Computed values

Compound & Symmetry & Case & Method & Remark & Result & measured \\
\hline
indium(III) antimonide-IV & Cmcm & ε_[100] = +1.2%, uniaxial & DFT (r2SCAN) & - & theoretical bandgap 0.0 eV & unstrained InSb (zincblende, F-43m): band gap = 0.18 eV (298 K) \\
Al$_2$Se$_5$ & C2/m & ε_[010] = -2%, uniaxial & HSE06+D3(BJ) & - & lowest zone-centre optic mode frequency (negative when imaginary) -83.36 cm^-1 & - \\
Ni$_5$AuSn$_6$ & R-3 & pressurized to 4 GPa & hybrid DFT (HSE06) & - & V/N 17 Å^3/atom & - \\
HfTi2Ru3 & P4/mmm & - & hybrid DFT (HSE06) & - & elastic stiffness coefficient c$_{33}$ 476.0 GPa; elastic stiffness coefficient c$_{44}$ 99.46 GPa; ν (Hill average) 0.268; polycrystalline P-wave velocity 6.162 km s⁻¹; v$_t$ (polycrystal) 3.472 km s⁻¹; Debye characteristic temperature from elastic data 464.9 K & - \\
RbHgBiBr$_6$ & P312 & - & DFT (r2SCAN) & - & formation energy per atom -1.1 eV atom⁻¹ & - \\
Ca$_4$SbAs & P4/mmm & - & r2SCAN+SOC & - & formation energy per atom -1.0 eV atom⁻¹ & - \\
InAlSb$_2$ & P-4m2 & - & PET-OMat-S (machine-learned potential) & - & V/N 33 Å^3/atom & - \\
Li$_7$TaO$_6$ & R3 & -1.2% (0001) biaxial strain & DFT (r2SCAN) & - & E$_{strain}$ 1.607 meV/atom; mean biaxial stress (tension positive) -2.391 GPa & - \\
HfNb5 & Cmmm & on the lattice of TaNb5 & hybrid DFT (HSE06) & - & lowest zone-centre optic mode frequency (negative when imaginary) 85.22 cm^-1 & - \\
In$_3$GaTe$_2$SeS & Cm & - & r2SCAN+rVV10 & - & V/N 31 Å^3/atom & - \\
NiSn & P2$_1$3 & - & hybrid DFT (HSE06) & - & average DOS within approximately ±0.2 eV of the Fermi level 0.265 states/eV per atom & - \\
RbFeSe$_2$ & I-4m2 & - & OFR2 & not the ground state & magnetization M 0.6 μ_B/atom & - \\
tetragonal AgInCl4 & No. 82 & external pressure of 3 GPa & PET-MAD-S 1.6+D3(BJ) (machine-learned potential) & - & V/N 24 Å^3/atom & - \\
Mn$_2$Fe$_2$PdNi & P2/m & - & DFT (PBEsol) & doubtful & magnetization M 0.0 μ_B/atom & - \\
W$_2$NiPt & Pmmm & - & MACE-MPA-0 (machine-learned potential) & - & V/N 15 Å^3/atom & - \\
Ta5Pd2 & I4/mmm & +2.4% biaxial strain in the (001) plane, other dimensions held & DFT (r2SCAN) & - & mean nearest-neighbor separation 2.812 Å; min. Pd–1NN distance 2.754 Å; first-shell Pd bond distance (max.) 3.364 Å & - \\
BaZnSiGe$_2$ & I4mm & - & DFT (PBEsol) & - & average DOS within approximately ±0.2 eV of the Fermi level 0.287 states/eV per atom; Drude plasma energy ħω_p averaged over directions 6.025 eV; in-plane Drude plasma frequency 7.203 eV; direction-averaged ρλ 14.34 10⁻¹⁶ Ω m²; basal-plane ρλ 10.34 10⁻¹⁶ Ω m² & - \\
AlB$_4$N$_5$ & I-4 & +1.5% (001) biaxial strain & DFT (PBEsol) & without LO-TO splitting & maximum zone-center phonon frequency (no LO-TO splitting) 1012 cm^-1 & - \\
Hg3ZnSe2Te2 & Amm2 & - & DFT (r2SCAN) & - & V/N 31 Å^3/atom & - \\
YbHgSn & P63mc & +1% biaxial strain in the (0001) plane & MACE-MPA-0 (machine-learned potential) & without LO-TO splitting & maximum zone-center phonon frequency (no LO-TO splitting) 126 cm^-1 & - \\
TaIr$_2$B$_4$ & Immm & - & DFT (PBEsol) & - & theoretical bandgap 0.0 eV & - \\
NbOCl$_2$Br & C2/m & - & r2SCAN+D3(BJ) & - & Nb-site bond length averaged over the 2 nearest neighbours 1.911 Å & - \\
Sn2SSe & C2/m & - & DFT (r2SCAN) & - & avg. distance from Sn to its 6 NNs 2.958 Å & - \\
RaGa$_2$H$_6$ & R3m & - & DFT (r2SCAN) & - & lowest zone-centre optic mode frequency (negative when imaginary) -273.2 cm^-1; direction-averaged optical dielectric constant 3.416; directionally averaged long-wavelength refractive index 1.848; optical birefringence (extraordinary minus ordinary) -0.060 & - \\